First-principles data

formula & system & method & remark & initial-state Ga 1s binding energy relative to the average for gallium in the defect-free film [eV] & ΔE$_B$(Ga 1s, initial state) with respect to the same site in the defect-free cell [eV] \\
\hline
amorphous InGaZnO4 (cooled at 270 K/ps) & Ga atom (bonded to 4 O; 3.95 Å from the defect) at interstitial H (charge -1; as H on metal; nearest metals Ga at 1.7 Å, Ga at 1.8 Å, Ga at 2.5 Å, In at 2.8 Å and Ga at 3.2 Å) & r2SCAN & not checked against measurements; a learned potential made the glass; usually not the lowest form at this charge; includes a lasting rearrangement of the glass; without the cell's charged background, about 0.2 eV higher per unit of positive charge; with the core hole its sign may differ & 0.28 & -0.03 \\